DFT results

Within DFT-r2SCAN, an osmium-on-iron substitution (Os_{Fe}) (next to 1 Fe, 7 Ru and 6 V) in V₂Ru₃Fe₃ (R3m, #160) (1 in every 12 substituted) (remark: doubtful) is found to have an energy of substitution of 1.70 eV.